Simulation summary

Within DFT (r2SCAN), a free-standing 2D crystal of BiSbSeTe2 (space group P2/m) (2 ML) is found to have a theoretical band gap of 0.7 eV.
Within DFT-PBEsol, an As dopant on a Pb site (next to 1 C) in a sheet of C3Pb3Si2 (dopant: As, 16.7%) (remark: doubtful) is found to have a work function Φ of 3.9 eV.
Within DFT-PBE, a (100)-oriented Au3Bi surface (space group Pmmn) (9.3 Å thick film) is found to have a work function Φ of 4.6 eV.
Within DFT-PBEsol, the (11-20) surface of CaInAlO4 (space group R3m) (5.1 Å film) is found to have a surface energy σ of 0.9 J m⁻².
Within DFT (r2SCAN), LaNaO6Zr2 (space group I-42m) is found to have a mass per unit volume of 5.391 g/cm³, a cell length a of 5.701 angstrom and an average nearest-neighbor distance around Zr (CN = 6) of 2.091 angstrom.
Within DFT-PBEsol, a (111)-oriented Cu3Pt surface (space group Pm-3m) (10.6 Å thick film) (remark: doubtful: the k-mesh, or the interpolation on it, may be too coarse) is found to have a work function Φ of 5.2 eV.
a (100)-oriented CMo2NTa2 surface (space group I-4m2) (8.7 Å thick film) was studied in DFT (r2SCAN), where its work function Φ equals 4.0 eV.
Within DFT-PBEsol, the (10-10) surface of Ti2InN3 (space group P-3m1) (8.0 Å film) is found to have a work function Φ of 3.7 eV.
a (11-20)-oriented AsIn3P2 surface (space group P3m1) (6.4 Å thick film) was studied in DFT (r2SCAN), where its surface energy σ equals 0.7 J m⁻².
Within DFT-PBE, a neutral Nb-on-Ti antisite in TiTaNbC3 (space group P3m1) (24-atom cell, from the pure elements) is found to have a defect formation enthalpy ΔH_f of 0.6 eV.
Within DFT-PBEsol, a (100)-oriented Ge2Si surface (space group C2/m) (H-passivated thin film, t = 5.9 Å) is found to have a theoretical band gap of 1.4 eV.
Within PBEsol+D3(BJ), a (100)-oriented film of Au3K2 (thickness of about 7 Å, with substitution of the outermost Au by Ag) is found to have a theoretical band gap of 0.0 eV.
Within MACE-MPA-0 (machine-learned potential), FeMnNi2 (space group I-4m2) is found to have a lowest zone-center optical phonon frequency (negative if imaginary) of 165.4 cm^-1.
Within PBE+U, a Se dopant on a Cl site in a sheet of chromium(III) oxychloride (CrOCl) (dopant: Se, 25%) (remark: doubtful) is found to have an ionization energy of 6.0 eV.
A (110)-oriented film of PdRh (film thickness ~8 Å, {100}-oriented with respect to the parent cubic axes, Pt in place of the outermost Pd) was studied in DFT-PBE, where its work function Φ equals 5.4 eV.
a (010)-oriented MoW2 surface (space group Cmmm) (9.5 Å thick film) was studied in DFT-PBEsol (remark: doubtful: it includes the strain energy of another functional's geometry), where its surface energy σ equals 3.9 J m⁻².
The (11-20) surface of MgBe2As2 (space group P-3m1) (3.8 Å film) was studied in LAK, where its CBM depth below vacuum equals 3.3 eV.
Within DFT-PBEsol, a (010)-oriented orthorhombic palladium monogermanide surface (5.4 Å thick film) is found to have a work function Φ of 4.5 eV.
A Zr dopant on an In site in InN2Sc (space group R-3m) (+1.6% equibiaxial strain in (0001) ∥ cubic {111}, replacing 1 in every 7) was studied in WC (remark: doubtful), where its total spin moment per cell equals 0.001 μ_B and its maximum local spin moment equals 0.000 μ_B.
a (10-10)-oriented CdMgTe3Zn surface (space group P6_3mc) (11.6 Å thick film) was studied in PET-OMAD-S (machine-learned potential), where its surface energy σ equals 0.2 J m⁻².
InGaNAs (space group Pmc21) was studied in r2SCAN+D3(BJ), where its mean density of states in a window of roughly ±0.4 eV centred on E_F equals 0.148 states/eV per atom.
Within DFT-PBE, a Ge dopant on a Ga site (site 1 of 2) in AlAs4Ga3 (space group P-4m2) (+1% (001) epitaxial strain, dopant fraction 1/12) (remark: doubtful: it includes the strain energy of another functional's geometry) is found to have an energy of substitution of 1.2 eV.
Ge3N8Si3 (space group R-3m) was studied in PET-OMAD-S (machine-learned potential), where its ΔH_f equals -0.6 eV atom⁻¹.
Within DFT (r2SCAN), a neutral missing Si atom (site 1 of 2) in O8Si3Sn (space group Cmmm) (vs. pure elements, 24 atoms/cell) is found to have a defect formation enthalpy ΔH_f of 14.0 eV.
Within PBE+D3, a (110)-oriented zincblende aluminum phosphide surface (space group F-43m) (9.7 Å thick film) is found to have an ionization energy of 5.7 eV.
In substituting for Sn in SnBiSbTe4 (space group C2/m) (1 in 6) was studied in r2SCAN+rVV10, where its theoretical widest DOS gap near the Fermi level E_F equals 0.361 eV and its theoretical ε(lowest unoccupied) − ε(highest occupied) equals 0.000 eV.
A S dopant on an As site in As2Cu4Sr (space group R-3m) (dopant: S, 25%) was studied in DFT (r2SCAN), where its mean density of states in a window of roughly ±0.4 eV centred on E_F equals 0.206 states/eV per atom.
Within DFT-PBEsol, Sb substituting for Mg in MgLu2S4 (space group I41/amd) (1 in 4) is found to have a cell length a of 7.752 angstrom, a cell parameter along the c axis of 10.87 angstrom, a mean distance between the dopant and its 4 nearest neighbours of 2.624 angstrom and a relative change in volume per atom of 2.001 %.
Within DFT-PBE, a (001)-oriented AuITe surface (space group P2_1/c) (7.1 Å thick film) is found to have a CBM depth below vacuum of 4.4 eV.
Within DFT-PBE, a neutral missing C atom (site 5 of 6) in C6PbSi5 (space group P3m1) (vs. pure elements, 36 atoms/cell) is found to have a defect formation enthalpy ΔH_f of 4.3 eV.
Within PBE+D3, a (010) slab of indium monosulfide (InS) (space group Pnnm) (16.0 Å thick film) (remark: doubtful: it includes the strain energy of another functional's geometry) is found to have a surface energy σ of 0.9 J m⁻².
Within PET-MAD-S 1.6 (machine-learned potential), D019 Mg3Sn is found to have a bulk modulus of 47 GPa.